When C substituting for Si at the (114)[1-10] symmetric tilt grain boundary in C11b WSi2 (substituting on the most open Si site, one solute atom per 0.82 nm²) is calculated with r2SCAN meta-GGA (remark: not checked against measurements), the segregation energy from a substitutional site in bulk WSi2 (negative if bound) is -2.53 eV.